First-principles data

ωB97X-D3(BJ) gives gaseous SnCp(OH)⁺ (doublet, cation of: (cyclopentadienyl)(hydroxo)tin) a Hirshfeld charge on Sn of 0.72 e, a Hirshfeld charge on the Cp ligand of 0.46 e, a charge on the hydroxy group from Hirshfeld population analysis of -0.18 e, a Sn Hirshfeld spin population of 0.03, a Hirshfeld spin population ρ_s(Cp) of 0.95 and a Hirshfeld fragment spin population ρ_spin of the hydroxo ligand of 0.02.
DLPNO-CCSD(T)/CBS//B3LYP-D4 plus ωB97M-V/SMD solvation with no outer waters and a literature proton hydration energy predicts that the aqueous-phase deprotonation step [Cd(OH)2(H2O)3] → [Cd(OH)3(H2O)]⁻ + H2O + H⁺ (remark: the same calculation in ωB97M-V/SMD missed its lab check; the method's mean absolute error on like measurements is 4.4 log units) has a pK_a at 25 °C of 14.3.
r²SCAN gives zb-Al0.75Sc0.25N:Zn,Si with Zn on 2.08% and Si on 2.08% of cation sites (fully relaxed, single Al34Sc12SiZnN48 SQS) (remark: not checked against measurements) a ΔE relative to wurtzite of 97.2 meV per formula unit.
r²SCAN gives HfO2 (polar orthorhombic Pca2₁) doped with Al on 6.25% of the cation sublattice and charge-balanced by vacancies on 1.56% of O sites ((111) film, in-plane biaxial strain 0%, a single quasi-random Hf30Al2O63 configuration) (remark: not checked against measurements) a one third of the trace of the static dielectric tensor at fixed strain of 23.1, an ε_zz^S (static, z along the film normal) of 24.2, an average high-frequency dielectric constant ε_∞ of 4.60, a static dielectric constant along the long a axis at fixed strain of 19.2, a static dielectric constant along b at fixed strain of 24.2 and a static dielectric tensor component ε_33 at fixed strain, with 3 along the polar axis c of 26.0.
DD-r2SCAN gives a Cd_Si center in zinc-blende SiGe (alloy with ordered site occupancy, spin-only moment 1 μ_B at charge state -1, 0 μ_B at charge state -2) (remark: such values missed their lab check) a vertical photoluminescence energy for electron capture at charge -1 of 0.42 eV, an optical ionization energy (vertical) for electron detrapping from charge -2 of 0.63 eV, a classical (Franck-Condon) emission energy for radiative hole capture at charge -2 of 0.47 eV and a Franck-Condon photoionization energy for hole release from charge -1 of 0.68 eV.
harmonic transition-state theory on RPBE//rev-vdW-DF2 predicts that Nb(CH3O)* → Nb* + CH3O* on the Si-terminated (10-12) surface of NbSi2 (remark: the surface itself rearranges; a much lower path may exist; an earlier saddle may be higher) has a lg(k_fwd/s⁻¹) at 200 °C of -4.0, a lg(k_fwd/s⁻¹) at 300 °C of -1.3, a lg(k_fwd/s⁻¹) at 400 °C of 0.6 and a log10 of the reverse rate constant in s⁻¹ at 300 °C, per site at unit coverages of 8.0.
HSE gives a Si_N center in wurtzite GaN [No. 186] (charge 0, spin 1/2, about C1 symmetry, nucleus: Ga with 4 N at 1.93 to 1.95 Å, 4.99 Å from the atom with the most spin) (remark: the isotropic part lacks core polarization) an isotropic hf interaction constant a of ⁶⁹Ga of 22.7 MHz and an axial hyperfine coupling constant b of ⁶⁹Ga (with A∥ = a + 2b) of 3.50 MHz.
r2SCAN with half a core hole predicts that an O atom (of a hydroxyl; neighbours In at 2.14 Å (which has 6 O), Zn at 2.21 Å (6 O); H at 0.981 Å; 0.98 Å from the defect) at interstitial H (charge +1; as a hydroxyl; nearest metals Zn at 2.5 Å, Zn at 2.5 Å, In at 2.6 Å, In at 2.8 Å and In at 3.1 Å) in amorphous form of InGaZnO4 (1 eV broadening, energies calibrated against the measured ZnO peak) (remark: such values missed their lab check; a learned potential made the glass; includes a lasting rearrangement of the glass) has an O K-edge absorption threshold (taken at a cross-section of 0.25 Mb) of 532.25 eV, a centroid energy of the O K-edge absorption spectrum between 528 and 548 eV of 539.52 eV, a location of the 1st of 3 maxima in the O K-edge absorption cross-section of 533.5 eV, a photon energy of O K-edge absorption peak 2 of 3 of 535.8 eV and an O K-edge absorption peak energy (3rd of 3 peaks) of 539.2 eV.
scalar-relativistic ωB97M-V predicts that a single gas-phase pair of neutral Ge and Cs atoms (CM-frame energies, classical scattering off the repulsive wall of the lowest electronic state found) (remark: not checked against measurements) has a momentum-transfer cross section at 100 eV of 5.15 Å², a momentum-transfer cross section at 300 eV of 3.13 Å², a momentum-transfer cross section at 1000 eV of 1.72 Å² and a momentum-transfer cross section at 3000 eV of 0.897 Å².
vdW-DF2 gives trimethyl(pyrrolidino)silane adsorbed on Ru(0001), with a quarter layer of O in hcp hollows (2×2) (0.99 intact molecules per nm²) (remark: not checked against measurements) an E_ads (negative for stable adsorption) of -0.97 eV.
r2SCAN+rVV10//rev-vdW-DF2 predicts that Mo(NH2)Br* dissociation to Mo(NH2)* and Br* on the Mo/N termination of β-Mo2N(001) (remark: the same calculation in rev-vdW-DF2 missed its lab check; the program warned about an electronic state) has an activation energy from the adsorbed reactant of 0.48 eV.
r²SCAN predicts that the 60° perfect dislocation in Al1 As1 [No. 216] (Burgers vector 1/2⟨110⟩, line along ⟨110⟩, glide plane (111), core structure: glide set, with a 5/7 ring and a single period, dipole array with cores 20 Å apart) (remark: not checked against measurements) has a d_min(Al-As) at the Al core of 2.38 angstrom, a longest Al–As bond length in the Al dislocation core of 2.64 angstrom and a homonuclear Al-Al bond length, Al core of 2.53 angstrom.
r²SCAN gives Cu at the coincidence interface of Mo(110) with β-Si3N4(0001) (one solute atom per 1.05 nm², matched at 15:2 surface cells, rotated by 19.5°, Si3N4 strained by 3.6% and 1.5%) (remark: this method missed its lab check; an idealized interface, with no sites tried inside the Si3N4; the fracture surfaces are metastable; may not be fully relaxed) a Δ(2γ_int) per solute atom in the Rice-Wang model, solute on the Mo fracture surface (negative = embrittling) of 0.42 eV and a change in work of separation per unit area (solute on the Mo fracture surface) of 0.06 J m-2.
r²SCAN gives an O atom (bonded to 4 In; 2.69 Å from the defect) at an O vacancy holding two H (charge +2; as one H on metal and a hydroxyl; the missing O was bonded to 4 In; nearest metals In at 2.1 Å, In at 2.2 Å, In at 2.3 Å, In at 2.3 Å and In at 3.4 Å) in a-InGaZnO (In:Ga:Zn = 10:1:1) (remark: such values missed their lab check; a learned potential made the glass; the sign means little, as η is near 1) a nuclear quadrupole coupling constant C_Q of ¹⁷O of -1.42 MHz and an asymmetry parameter η of the electric field gradient tensor of 0.92.
harmonic free energies on optB88-vdW//rev-vdW-DF2 predicts that F overlayer of adatoms on Si-terminated Mo5Si3(110) (surface cell area 1.01 nm²) (remark: not checked against measurements; rough, and ignores reactions; a lower bound, as no denser layer was counted) has a θ_eq(200 °C, 10 Pa F2) of 17.9 per nm², a θ_eq(300 °C, 10 Pa F2) of 17.9 per nm² and a θ_eq(400 °C, 10 Pa F2) of 17.9 per nm².
GGA-PBEsol gives SrTiO3 crystallized in a perovskite lattice ((110) film clamped to the lattice of LaNiO3, space group Imm2, pseudocubic axes a ≤ b, single domain at 0 K and fixed strain) (remark: the same calculation in r2SCAN+rVV10 missed its lab check; functionals disagree on whether it's polar; seems to include a switch that may be irreversible; the cell is polar, so this may be a frozen ferroelectric's response; omits the quantum motion that keeps real SrTiO3 non-polar) a through-thickness large-signal dielectric constant κ for a ±1 MV/cm field swing of 270, an out-of-plane ΔP at 1 MV/cm (stiffer polarity) of 11.40 μC/cm2 and an out-of-plane energy storage density at 1 MV/cm (stiffer polarity) of 4.58 J/cm³.